First-principles data

Na6ZnSe4 [P63mc, No. 186] | LDA (remark: doubtful: it includes the strain energy of another functional's geometry) | formation energy -1.01 eV per atom
SbSI [Pnma] | PBE+D3 | formation energy -0.49 eV per atom; vs experiment: SbSI (phase not stated): formation enthalpy -0.367 eV/atom (vapour pressure measurement)
MgHfRe2Fe2 [Pm] | AM05 (remark: doubtful: it includes the strain energy of another functional's geometry) | formation energy -0.08 eV per atom
Hf4Zr4SiCN6 [P2/m, No. 10] | r²SCAN (remark: doubtful: it includes the strain energy of another functional's geometry) | formation energy -1.58 eV per atom
Ge7Si5 [P3m1, No. 156] | LAK (remark: doubtful: it includes the strain energy of another functional's geometry) | formation energy 0.05 eV per atom
In2Ga3As3N2 [C2, No. 5] | PET-MAD-S 1.6 (machine-learned potential) | formation energy -0.28 eV per atom
Hg2ZnTe2S [Cm, No. 8] | PBEsol (remark: doubtful: it includes the strain energy of another functional's geometry) | formation energy -0.24 eV per atom
InGaPSb [R3m, No. 160] | PBEsol (remark: doubtful: it includes the strain energy of another functional's geometry) | formation energy -0.05 eV per atom
Sn8TeS3Se4, sheet | PET-OMAD-S (machine-learned potential) | formation energy -0.34 eV per atom
FeCo3 [P2/m, No. 10] | PBE (remark: doubtful: it includes the strain energy of another functional's geometry) | formation energy 0.05 eV per atom
Si3H [P-3m1, No. 164], two-dimensional crystal, layer number N = 1 | rev-vdW-DF2 | formation energy 0.07 eV per atom
LiCuS [P42/mmc, No. 131] | PBEsol | formation energy -0.73 eV per atom
Hg7S2Te5 [Cm, No. 8] | SCAN (remark: doubtful: it includes the strain energy of another functional's geometry) | formation energy -0.15 eV per atom
alpha-cristobalite SiO2 [P41212] | PBE | formation energy -2.80 eV per atom; vs experiment: formation enthalpy -909.5 kJ/mol (α-cristobalite, 298 K)
PbSnI6 [R3, No. 146], two-dimensional crystal, layer number N = 1 | r²SCAN+D3(BJ) | formation energy -0.70 eV per atom
SrO10 [P4/mcc] | PBE+D3(BJ) | formation energy -0.46 eV per atom
Sc2GaAl3N6 [C2/m] | PBE+D2 (remark: doubtful: it includes the strain energy of another functional's geometry) | formation energy -1.30 eV per atom
BiTeCl (bismuth tellurochloride) [P63mc, No. 186], two-dimensional crystal, layer number N = 1 | PBE+D3(BJ) | formation energy -0.54 eV per atom
Y3In2Ga3N8 [Cm, No. 8] | PBE (remark: doubtful: it includes the strain energy of another functional's geometry) | formation energy -0.47 eV per atom
Co3Pd [Pmmm, No. 47] | PBEsol | formation energy 0.06 eV per atom
WAs2 [C2/m] | r²SCAN (remark: doubtful: it includes the strain energy of another functional's geometry) | formation energy -0.07 eV per atom
CdZn2S3 [I-4m2, No. 119] | PBE | formation energy -0.76 eV per atom
AlNbO4 [Pnc2] | LDA (remark: doubtful: it includes the strain energy of another functional's geometry) | formation energy -3.25 eV per atom
MoSi2-type FeAl2 [I4/mmm, No. 139] | r²SCAN+rVV10 (remark: doubtful: it includes the strain energy of another functional's geometry) | formation energy -0.27 eV per atom; vs experiment: FeAl2 (P-1): formation enthalpy -81.59 kJ/mol (298 K)